Simulation summary

tetragonal AlPd$_{2}$Y$_{2}$ [P4/mbm], neutral palladium vacancy (V$_\text{Pd}$), 30-atom cell, μ$_{i}$ = μ$_{i}$(pure element) by PET-MAD-S 1.6 (machine-learned potential) → ΔE$_{f}$ 1.66 eV